First-principles data

Crystal	System	Theory	Remark	Result
amorphous Ga-Zn oxide (Ga:Zn = 2:1)	Ga atom (with a share of the trapped electrons; neighbours O at 1.94, 1.97, 1.97 and 2.09 Å; nearest metal Ga at 2.41 Å; 2.52 Å from the defect) at interstitial H (charge -1; as a hydroxyl; nearest metals Ga at 2.5 Å, Ga at 2.5 Å, Zn at 2.9 Å, Ga at 3.0 Å and Ga at 3.2 Å)	r2SCAN	not checked against measurements; a learned potential made the glass; metals trap two of the electrons, and in HSE06 such forms are almost never as stable as charge +1; includes a lasting rearrangement of the glass; without the cell's charged background, about 0.2 eV higher per unit of positive charge; with the core hole its sign may differ	initial-state contribution to the Ga 1s binding energy shift from the average over Ga atoms in the defect-free film 0.02 eV; initial-state Ga 1s core-level binding energy shift relative to the same atom in the defect-free structure -0.38 eV
hydroxylated m-HfO2(-111) with terminal and bridging OH coverages of 2.3 and 2.3 nm⁻²	surface Hf atom (bonded to 6 O, and to C of the adsorbate; 1.6 Å below the adsorbate-free surface's top heavy atom) beside intact adsorbed hexafluorobutadiene, areal coverage of 0.76 per square nanometer	r2SCAN on r2SCAN+rVV10 geometries	a bond of the surface opens	ground-state q_Bader(Hf) 2.59 e; Hf Bader charge (core-hole state, incl. hole charge) 2.68 e
the gas-phase dissociative electron attachment e⁻ + AlMe2(acac) → AlMe(acac)⁻ + CH3	acac: acetylacetonato	PBE0-D3(BJ)//ωB97X-D3(BJ)	not checked against measurements; a ground state's spin is unsure	thermochemical threshold Eth(0 K) 2.78 eV
non-crystalline InGaZnO4 formed by cooling at 270 kelvin per picosecond	Ga atom (neighbours O at 1.86, 1.87, 1.88 and 1.89 Å; nearest metal Ga at 3.10 Å; 4.35 Å from the defect) at an O vacancy holding one H (charge 0; as H on metal; the missing O was bonded to 2 In and 1 Ga; nearest metals In at 2.0 Å, Zn at 2.2 Å, Zn at 2.6 Å, Zn at 2.7 Å and Ga at 2.9 Å)	HSE06 on r2SCAN geometries	a learned potential made the glass; it may ionize in a larger cell	atomic s spin population ρs in the PAW sphere 0.002 electrons; on-site p spin magnetisation within the PAW radius 0.001 electrons; local d spin magnetization in the PAW sphere 0.000 electrons